{"formula": "HfTe", "sg": "P-6m2", "case": "neutral Te interstitial, 36-atom cell", "xc": "DFT (PBEsol)", "density of states within about 0.4 eV of the Fermi level [states/eV per atom]": 0.284}
{"formula": "Ge2N2O", "sg": "#36", "case": "substitutional rhenium impurity at the germanium site (Re_Ge), 12.5% Re-doped", "xc": "HSE06 hybrid DFT", "theoretical widest gap near the Fermi level [eV]": 2.079, "theoretical gap between filled and empty levels [eV]": 1.752, "net spin moment of the cell [μB]": 1, "largest spin moment on one atom [μB]": 0.458}
{"formula": "tellurium disulfide", "sg": "#5", "xc": "rVV10", "shear modulus (Hill average) [GPa]": 12.75, "Young's modulus (Hill average) [GPa]": 32.28, "Poisson's ratio (Hill average)": 0.266, "longitudinal speed of sound in a polycrystal [km/s]": 3.181, "transverse speed of sound in a polycrystal [km/s]": 1.797, "elastic Debye temperature [K]": 198.6}
{"formula": "ordered Cd0.4Zn0.6Te", "sg": "#8", "xc": "r2SCAN meta-GGA", "theoretical widest gap near the Fermi level [eV]": 1.436, "theoretical gap between filled and empty levels [eV]": 1.436, "experiment": "Cd0.4Zn0.6Te (alloy, zincblende, F-43m): optical gap = 1.7 eV (film, direct, thermally evaporated, annealed at 400 C in Ar, UV-VIS-NIR spectroscopy)"}